monolayer HfSe2 on a polar monolayer of α-In2Se3-type In2Te3 (2×2 on √3×√3 cells, rotated by 30°, the polar layer strained to fit, the polar layer's dipole away from HfSe2, which lies on its sixfold side) was studied in r2SCAN+rVV10 (remark: not checked against measurements), where its valence band offset (HfSe2's edge minus the polar layer's) equals -0.042 eV, its valence band edge of HfSe2 relative to the vacuum below the polar layer equals -4.857 eV, its conduction band offset (HfSe2's edge minus the polar layer's) equals -0.125 eV and its conduction band edge of HfSe2 relative to the vacuum below the polar layer equals -3.938 eV.